Calculated properties

α-cristobalite SiO2(101) with 4.9 single silanols per nm², band of the C-H stretch of CH bonded to two C and Hf (10 modes per cell) at the reacting site after the step O-H* + HfCp2Me2 → O-Hf(C5H5)2Me* + CH4, 1.6 nm² cell | r2SCAN+rVV10 (remark: not checked against measurements; the product may have lower forms) | integrated IR absorption intensity per cell, polarised along the surface normal: 3.8 km/mol
Mo(110) with no preadsorbed species, band of the in-plane vibration of H bonded to three Mo (mixed with the up-and-down vibration of H bonded to three Mo; 2 modes per cell) at the reacting site before the step Me* + H* → CH4 (earlier: CH4 dissociates at a bond to H), cell area 1.1 nm² | PBEsol (remark: not checked against measurements) | integrated IR absorption intensity per cell, polarised along the surface normal: 0.5 km/mol
Ru(0001) with no preadsorbed species, band of the antisymmetric W-F stretch of F bonded to Ru and W (the higher in wavenumber of 2 such; one mode per cell) at the reacting site after the step WF6 → WF5* + F*, cell area 1.0 nm² | r2SCAN+rVV10 (remark: not checked against measurements; the product may have lower forms) | integrated IR absorption intensity per cell, polarised along the surface normal: 0.0 km/mol
otherwise H-covered Si(001)-2×1, band of the symmetric C-H stretch of CH3 bonded to Ge (one mode per cell) at the reacting site after the step SiH3CH3(g) → SiH3* + CH3* (at the two atoms of one dimer (bare Ge and bare Ge)), 2.4 nm² cell | rev-vdW-DF2 (remark: not checked against measurements; the product may have lower forms) | integrated IR absorption intensity per cell, polarised along the surface normal: 2.9 km/mol
β-Si3N4(0001) functionalized with NH2 at 6.0/nm² and NH at 6.0/nm², band of the symmetric N-H stretch of weakly hydrogen-bonded NH2 bonded to Si (3 modes per cell) at the reacting site before the step N-H* + Mo(NtBu)2(NMe2)2 → N-Mo(NtBu)2(NMe2)* + HNMe2, cell area 1.5 nm² | PBEsol (remark: not checked against measurements; rough, from few k-points) | in-plane IR intensity per cell (x + y): 760 km/mol
(10-10) surface of AlN with one OH group bonded to each outermost aluminum and one hydrogen atom to each outermost nitrogen, band of the O-H stretch of weakly hydrogen-bonded OH bonded to Al (4 modes per cell) at the reacting site before the step O-H* + MoO2Cl2 → O-MoO2Cl* + HCl, cell area 0.9 nm² | rev-vdW-DF2 (remark: not checked against measurements) | integrated IR absorption intensity per cell, polarised along the surface normal: 51 km/mol
mixed adlayer of H2S, SH and H on sphalerite-structure ZnS(110), formed by adsorbing one molecule per top-layer Zn and dissociating a third of the molecules, band of the Si-S stretch of SH bonded to Si and Zn (one mode per cell) at the reacting site after the step S-H* + SiMe3(NMe2) → S-SiMe3* + HNMe2, cell area 1.2 nm² | rev-vdW-DF2 (remark: not checked against measurements; the product may have lower forms) | integrated IR absorption intensity per cell, polarised along the surface normal: 14 km/mol
amorphous InGaZnO4 surface carrying 6.9 × 10¹⁴ OH/cm², band of the Al-O stretch of O bonded to Al, Ga and In (mixed with the In-O stretch of O bonded to Al, Ga and In; one mode per cell) at the reacting site before the step O-AlMe(OiPr)* + H2O → O-Al(OH)(OiPr)* + CH4 (earlier: AlMe2(OiPr) monomer binds at O-H and loses Me as CH4), cell area 1.2 nm² | PBEsol (remark: not checked against measurements; one small patch, and a learned potential made the glass) | integrated IR absorption intensity per cell, polarised along the surface normal: 19 km/mol